DFT results

Task: estimate the r2SCAN + SOC result for orthorhombic C16H20S2 (space group C222_1).
Answer: valence spin splitting 0.00 meV and conduction spin splitting 0.00 meV

Q: What does r²SCAN give for monoclinic K2ThMo3O12 (space group C2/c)?
A: The energy above hull is 0.0 meV/atom, the cohesive energy is 5.82 eV/atom, the density is 4.72 g/cm³ and the formation energy with spin-orbit coupling is -2.567 eV/atom.
In the lab, it shows a density of 4.75 g/cm³ (monoclinically distorted scheelite, from lattice constants, X-ray).

Q: What does r2SCAN+U give for monoclinic Pb2YNpO6 (space group P2_1/c)?
A: The nearest neighbours (Np–O) is 2.04 Å, the nearest neighbours (Y–O) is 2.24 Å and the nearest neighbours (Pb–O) is 2.38 Å.

Q: What does HSE06 give for monoclinic La5Ta2O12 (space group C2/m)?
A: The calculated least direct gap is 1.69 eV.

Task: estimate the r2SCAN+rVV10 result for (C6H10N2)(ClO4)2 (space group P-1).
Answer: electrons per atom (filled shells, C 2p) 2.8, band centre from the valence band top (filled shells, C 2p) -4.01 eV, electrons per atom (filled shells, H 1s) 0.5, band centre from the valence band top (filled shells, H 1s) -6.33 eV, electrons per atom (filled shells, O 2p) 4.7 and band centre from the valence band top (filled shells, O 2p) -2.95 eV

Task: estimate the r²SCAN result for tetragonal MgZrTi (space group P4/nmm).
Answer: states at the Fermi level per eV per atom of its element (Zr 4d) 1.14 and states at the Fermi level per eV per atom of its element (Ti 3d) 1.19

Task: estimate the r²SCAN result for Li2Ba3PaO6 (space group P-3m1).
Answer: quadrupole coupling size (O) 1.73 MHz and highest NQR line (O) 0.517 MHz

Task: estimate the r²SCAN result for tetragonal Tb2Ni2Sn (space group P4/mbm).
Answer: plasma frequency 3.97 eV, rms Fermi velocity 4.72 ×10⁵ m/s, resistivity times mean free path 15.7 ×10⁻¹⁶ Ω m², lowest plasma frequency 3.27 eV, highest plasma frequency 5.09 eV and resistivity times mean free path along best axis 10.6 ×10⁻¹⁶ Ω m²

Q: What does r²SCAN give for monoclinic CaLuAl3O7 (space group P2_1)?
A: The distance to the next valence band is 0.00 eV.

Task: estimate the r²SCAN result for trigonal HfNb3Fe8 (space group P3m1).
Answer: states at the Fermi level per eV per atom of its element (Hf 5d) 0.49, states at the Fermi level per eV per atom of its element (Nb 4d) 1.38 and states at the Fermi level per eV per atom of its element (Fe 3d) 0.50

Q: What does r2SCAN+U give for monoclinic NiSbBO5 (space group C2/c)?
A: The density is 5.65 g/cm³.

Q: What does r2SCAN+U give for Bi3Cu2Sb3O14 (space group C2/m)?
A: The electrons per atom (filled shells, Bi 6s) is 1.9, the band centre from the valence band top (filled shells, Bi 6s) is -8.38 eV, the electrons per atom (filled shells, Bi 6p) is 1.2, the band centre from the valence band top (filled shells, Bi 6p) is -3.93 eV, the electrons per atom (filled shells, Cu 3d) is 9.2 and the band centre from the valence band top (filled shells, Cu 3d) is -3.73 eV.